First-principles data

DFT-PBEsol gives orthorhombic Ca3SiS (space group Imma) a volume of 27.4 Å³ per atom. WC gives monoclinic GaSb2BP4 (space group Pm) a hole mass (harmonic mean over directions) of 0.542 m_e. DFT-PBEsol predicts that rhombohedral Cd2Pb2SeTe3 (space group R3m) (constrained to the Cd2Hg2SeTe3 lattice) (remark: without LO-TO splitting) has a highest zone-center phonon frequency of 203 cm⁻¹. DFT-r2SCAN gives A15 Ti3Au an electron-phonon coupling constant λ of 0.415 and an electrons' mean free path at 300 K of 3.363 nm. vdW-DF-cx predicts that orthorhombic CaMgPb (space group Pnma) has a computed band gap of 0.00 eV. PBEsol+D3 gives tetragonal Ga2AlBAs4 (space group I-42m) a volume of 20.2 Å³ per atom. revTPSS predicts that LaMn2Ga2 (space group I4/mmm) (remark: not the ground state) has a net magnetic moment of 1.42 μB per atom. DFT-PBEsol gives hexagonal Ni2Sn3 (space group P63/mmc) a density of states within about 0.2 eV of the Fermi level of 0.345 states/eV per atom, a shear modulus (Hill average) of 50.03 GPa, a Young's modulus (Hill average) of 130.1 GPa, an elastic constant C11 of 165.2 GPa, an elastic constant C12 of 88.49 GPa and an elastic constant C13 of 71.87 GPa.